At the r2SCAN+rVV10 level, MAX-phase Ti2GaN(0001) deposited on hexagonal AlN(0001)A, lattice match 2 shows a shortest interfacial contact distance of 1.98 angstrom and a potential step due to the interface dipole of -0.257 eV.
At the r2SCAN+rVV10 level, P42/mnm MoO2(100) on R-3c Al2O3(0001) shows a shortest interfacial contact distance of 1.87 angstrom and a potential step due to the interface dipole of 0.181 eV.
According to r2SCAN+rVV10, cubic TaN(100) deposited on cubic SrSe(100) has a shortest interfacial contact distance of 3.03 angstrom and a potential step due to the interface dipole of 0.677 eV.
According to r2SCAN+rVV10, P63/mmc Hf(0001) on I41/amd TiO2(112) has a shortest interfacial contact distance of 2.14 angstrom and a potential step due to the interface dipole of -0.724 eV.
According to r2SCAN+rVV10, hexagonal MoP(10-11) deposited on rhombohedral Al2O3(0001) has a shortest interfacial contact distance of 2.40 angstrom and a potential step due to the interface dipole of 0.440 eV.
According to r2SCAN+rVV10, Fm-3m Cu(100) on Pnma SrHfO3(010) has a shortest interfacial contact distance of 2.02 angstrom and a potential step due to the interface dipole of 1.43 eV.
At the r2SCAN+rVV10 level, cubic BaMoO3(100) deposited on trigonal Te(10-10) shows a shortest interfacial contact distance of 2.68 angstrom and a potential step due to the interface dipole of -1.30 eV.
At the r2SCAN+rVV10 level, cubic TiIr3(110) deposited on tetragonal SnO2(110) shows a shortest interfacial contact distance of 1.89 angstrom and a potential step due to the interface dipole of -1.76 eV.
At the r2SCAN+rVV10 level, Pm-3n W(110) on Pm-3m KTaO3(110) shows a shortest interfacial contact distance of 1.91 angstrom and a potential step due to the interface dipole of 0.707 eV.
At the r2SCAN+rVV10 level, P63mc BeO(11-20) on P212121 As2O5(110) shows a shortest interfacial contact distance of 1.56 angstrom.
At the r2SCAN+rVV10 level, 3C-Ag(100) deposited on tetragonal MgF2(100) shows a shortest interfacial contact distance of 2.55 angstrom and a potential step due to the interface dipole of -0.0436 eV.
At the r2SCAN+rVV10 level, Pa-3 PdAs2(110) on Ia-3 In2O3(110) shows a shortest interfacial contact distance of 1.76 angstrom and a potential step due to the interface dipole of 0.445 eV.